Computed values

1. NbNi$_2$TeSe (space group Pnma): r2SCAN+rVV10 average net Bader charge per Ni atom -0.33 e, average net Bader charge per Nb atom 1.40 e, average net Bader charge per Te atom -0.09 e, average net Bader charge per Se atom -0.64 e
2. C$_{20}$H$_{14}$F$_2$O$_3$ (space group P-1): r2SCAN+rVV10 E_above_hull 263 meV/atom, energy of cohesion 5.27 eV/atom, density 1.51 g/cm3
3. Ho$_3$TaO$_7$ (space group C222$_1$): r2SCAN shifted to the HSE06 gap long-wavelength refractive index 1.99, ion-clamped dielectric constant 3.95, refractive index n (λ = 589 nm) 2.02, birefringence Δn at long wavelengths 0.055, double refraction for 589 nm light 0.061, reciprocal dispersive power 42
4. RbCaRuCl$_6$ (space group P312): r2SCAN+rVV10 m$_h$* (ab plane) 14 m_e